First-principles data

harmonic transition-state theory on rev-vdW-DF2 predicts that the reaction Rh(EtCp)(CO)2* → Rh(CO)2* + (EtCp)* on Rh(111) precovered with 5.7 NH per nm² (1.57 nm² cell) (remark: this method missed its lab check on clean surfaces' barriers; DFT didn't follow the whole path; may be too fast, as any rise to the separated fragments isn't counted) has a decadic logarithm of the forward rate coefficient in s⁻¹ at 200 °C of -2.4, a decadic logarithm of the forward rate coefficient in s⁻¹ at 300 °C of 0.2, a decadic logarithm of the forward rate coefficient in s⁻¹ at 400 °C of 2.1 and a decadic logarithm of the reactive sticking coefficient at 300 °C in the absence of blocking by the layer of 0.0.
harmonic transition-state theory on optB88-vdW//rev-vdW-DF2 gives the reaction HfF4* + SiH3* → HfF3* + SiH3F* on Si-terminated HfSi(210) (axes b < c < a) (remark: the same calculation in rev-vdW-DF2 missed its lab check on barriers) a log10 of the forward rate constant in site⁻¹ s⁻¹ at 200 °C and unit coverages of 2.4, a log10 of the forward rate constant in site⁻¹ s⁻¹ at 300 °C and unit coverages of 4.3, a log10 of the forward rate constant in site⁻¹ s⁻¹ at 400 °C and unit coverages of 5.6 and a log10 of the reverse rate constant in s⁻¹ at 300 °C, per site at unit coverages of 10.1.
harmonic transition-state theory on r2SCAN+rVV10//rev-vdW-DF2 predicts that the reaction of adsorbed H$_{2}$ with adsorbed F to give adsorbed HF and adsorbed H on Ru(0001) pre-covered with 11.8 F atoms per nm² (surface cell area 1.02 nm²) (remark: the same calculation in rev-vdW-DF2 missed its lab check on clean surfaces' barriers) has a log10 of the forward rate constant in site⁻¹ s⁻¹ at 200 °C and unit coverages of 6.4, a log10 of the forward rate constant in site⁻¹ s⁻¹ at 300 °C and unit coverages of 6.9 and a log10 of the forward rate constant in site⁻¹ s⁻¹ at 400 °C and unit coverages of 7.3.
harmonic transition-state theory on r2SCAN+rVV10//rev-vdW-DF2 predicts that the reaction MoH2Cp2* → MoHCp2* + H* on Mo(110) precovered with 4.6 H per nm² (surface cell area 1.75 nm²) (remark: the same calculation in rev-vdW-DF2 missed its lab check on clean surfaces' barriers; an adsorbate's ring lies on the surface, and has nearly left its metal; may be too fast, as any rise to the separated fragments isn't counted) has a decadic logarithm of the forward rate coefficient in s⁻¹ at 200 °C of 11.8, a decadic logarithm of the forward rate coefficient in s⁻¹ at 300 °C of 12.1 and a decadic logarithm of the forward rate coefficient in s⁻¹ at 400 °C of 12.2.
harmonic transition-state theory on rev-vdW-DF2 gives bond scission in adsorbed CH$_{2}$C(CH$_{2}$)NH$_{2}$ yielding CH$_{2}$C(CH$_{2}$)NH* + H* on the Ni/Si termination of NiSi(010) (Miller indices for b < a < c) (remark: this method missed its lab check on barriers) a decadic logarithm of the forward rate coefficient in s⁻¹ at 200 °C of 5.6, a decadic logarithm of the forward rate coefficient in s⁻¹ at 300 °C of 6.9, a decadic logarithm of the forward rate coefficient in s⁻¹ at 400 °C of 7.7 and a log10 of the reverse rate constant in s⁻¹ at 300 °C, per site at unit coverages of 3.4.
harmonic transition-state theory on r2SCAN+rVV10//rev-vdW-DF2 predicts that the reaction Si2H6* → 2 SiH3* on Si-terminated CoSi2(111) precovered with 9.9 Cl per nm² (1.12 nm² cell) (remark: the same calculation in rev-vdW-DF2 missed its lab check on clean surfaces' barriers; the surface itself rearranges; the layer has a lower arrangement that the search missed; the layer rearranges into a higher form than its reference, and a lower one may exist; may include a further rebuilding of the surface; no saddle, and the path may rise further) has a decadic logarithm of the forward rate coefficient in s⁻¹ at 200 °C of -33.4, a decadic logarithm of the forward rate coefficient in s⁻¹ at 300 °C of -25.3 and a decadic logarithm of the forward rate coefficient in s⁻¹ at 400 °C of -19.5.
harmonic transition-state theory on r2SCAN+rVV10//rev-vdW-DF2 predicts that the elementary step cyclo[CCCH$_{2}$CH$_{2}$CCHCH$_{2}$CH$_{2}$]* + O* -> cyclo[CCCH$_{2}$CH$_{2}$CCCH$_{2}$CH$_{2}$]* + OH* on the Ir(100) surface (remark: the same calculation in rev-vdW-DF2 missed its lab check on barriers) has a log10 of the forward rate constant in site⁻¹ s⁻¹ at 200 °C and unit coverages of 0.9, a log10 of the forward rate constant in site⁻¹ s⁻¹ at 300 °C and unit coverages of 3.1, a log10 of the forward rate constant in site⁻¹ s⁻¹ at 400 °C and unit coverages of 4.6 and a log10 of the reverse rate constant in s⁻¹ at 300 °C, per site at unit coverages of -1.6.
harmonic transition-state theory on RPBE//rev-vdW-DF2 gives the formation of Cl* and H* from HCl* on Si-terminated tetragonal WSi$_{2}$(112) precovered with 7.2 × 10¹⁴ N atoms/cm² (surface cell area 1.24 nm²) (remark: the surface itself rearranges; an adsorbed state may be short-lived; the saddle has no imaginary mode on a rigid slab) a decadic logarithm of the forward rate coefficient in s⁻¹ at 200 °C of 9.6, a decadic logarithm of the forward rate coefficient in s⁻¹ at 300 °C of 9.9 and a decadic logarithm of the forward rate coefficient in s⁻¹ at 400 °C of 10.2.
harmonic transition-state theory on r2SCAN+rVV10//rev-vdW-DF2 predicts that the reaction Al(CH3)* + H* → Al* + CH4* on Al/Cu-terminated θ-CuAl2(101) (remark: the same calculation in rev-vdW-DF2 missed its lab check on barriers) has a log10 of the forward rate constant in site⁻¹ s⁻¹ at 200 °C and unit coverages of -5.8, a log10 of the forward rate constant in site⁻¹ s⁻¹ at 300 °C and unit coverages of -2.5, a log10 of the forward rate constant in site⁻¹ s⁻¹ at 400 °C and unit coverages of -0.2 and a log10 of the reverse rate constant in s⁻¹ at 300 °C, per site at unit coverages of -2.5.
harmonic transition-state theory on RPBE//rev-vdW-DF2 gives the reaction Ru(tmm)(CO)3* → Ru(tmm)(CO)2* + CO* on Al-terminated RuAl(100) precovered with 5.0 C2H5 per nm² (1.61 nm² cell, tmm: trimethylenemethane) (remark: DFT didn't follow the whole path; may be too fast, as any rise to the separated fragments isn't counted; the reactant is unbound in this method, so this means little) a decadic logarithm of the forward rate coefficient in s⁻¹ at 200 °C of -37.5, a decadic logarithm of the forward rate coefficient in s⁻¹ at 300 °C of -29.3 and a decadic logarithm of the forward rate coefficient in s⁻¹ at 400 °C of -23.5.
harmonic transition-state theory on rev-vdW-DF2 predicts that the elementary step *Hf(NH$_{3}$)Cl → *Hf(HCl)(NH$_{2}$) on the Hf/N-terminated (100) surface of HfN (remark: this method missed its lab check on barriers; the path's real top is probably higher; probably too high; only an estimate, as no saddle converged; a reactant or product has no intact minimum) has a decadic logarithm of the forward rate coefficient in s⁻¹ at 200 °C of -3.5, a decadic logarithm of the forward rate coefficient in s⁻¹ at 300 °C of -0.6 and a decadic logarithm of the forward rate coefficient in s⁻¹ at 400 °C of 1.4.
harmonic transition-state theory on rev-vdW-DF2 gives H loss from SiH$_{3}$N(CH$_{3}$)$_{2}$* to form SiH$_{2}$N(CH$_{3}$)$_{2}$* and H* on the Si-terminated (112) facet of tetragonal-phase MoSi$_{2}$ already carrying 16.9 Si adatoms per nm² (surface cell area 1.24 nm²) (remark: this method missed its lab check on clean surfaces' barriers; the surface itself rearranges; the layer has a lower arrangement that the search missed; the layer rearranges into a lower form than its reference; may be too fast, as any rise to the separated fragments isn't counted) a decadic logarithm of the forward rate coefficient in s⁻¹ at 200 °C of 2.0, a decadic logarithm of the forward rate coefficient in s⁻¹ at 300 °C of 3.7 and a decadic logarithm of the forward rate coefficient in s⁻¹ at 400 °C of 4.9.
harmonic transition-state theory on rev-vdW-DF2 predicts that Al(N(CH$_{3}$)$_{2}$)3(ads) → Al(N(CH$_{3}$)$_{2}$)2(ads) + N(CH$_{3}$)$_{2}$(ads) on NiAl(110) (Al/Ni termination) precovered with 8.5 CO per nm² (surface cell area 1.64 nm²) (remark: this method missed its lab check on clean surfaces' barriers; the surface itself rearranges; may be too fast, as any rise to the separated fragments isn't counted) has a decadic logarithm of the forward rate coefficient in s⁻¹ at 200 °C of 0.6, a decadic logarithm of the forward rate coefficient in s⁻¹ at 300 °C of 2.2 and a decadic logarithm of the forward rate coefficient in s⁻¹ at 400 °C of 3.4.
harmonic transition-state theory on rev-vdW-DF2 predicts that the loss of one H atom from adsorbed CHCHCHCHCHO to the Pt(111) surface, leaving CHCHCHCHCO* and H* (remark: this method missed its lab check on barriers) has a decadic logarithm of the forward rate coefficient in s⁻¹ at 200 °C of 9.1, a decadic logarithm of the forward rate coefficient in s⁻¹ at 300 °C of 9.7, a decadic logarithm of the forward rate coefficient in s⁻¹ at 400 °C of 10.2 and a log10 of the reverse rate constant in s⁻¹ at 300 °C, per site at unit coverages of 4.3.